Q: What does TM give for trigonal CN5Ta4Ti2 [P3m1, trigonal] (remark: doubtful: it includes the strain energy of another functional's geometry)?
A: The energy of formation is -1.16 eV per atom.

Task: estimate the LDA result for LiInO2 [I41/amd] (remark: doubtful: it includes the strain energy of another functional's geometry).
Answer: energy of formation -2.00 eV per atom

Task: estimate the SevenNet-l3i5 (machine-learned potential) result for tetragonal AsCdNaO4 [I-4, tetragonal].
Answer: energy of formation -1.38 eV per atom

Q: What does GGA-PBEsol give for cubic Ba3InO [Pm-3m, cubic]?
A: The energy of formation is -1.28 eV per atom.

Task: estimate the HSE result for orthorhombic BiFr2P2 [Fmmm, orthorhombic].
Answer: energy of formation -0.31 eV per atom

Q: What does HSE give for Pd2Ga3 [P-3m1]?
A: The energy of formation is -0.68 eV per atom.

Q: What does r2SCAN+D3(BJ)-ATM give for monoclinic OSSb2Se [C2/m, monoclinic]?
A: The energy of formation is -0.70 eV per atom.

Q: What does r2SCAN+rVV10 give for HfPt2Se4Te2 [P-3m1]?
A: The energy of formation is -0.78 eV per atom.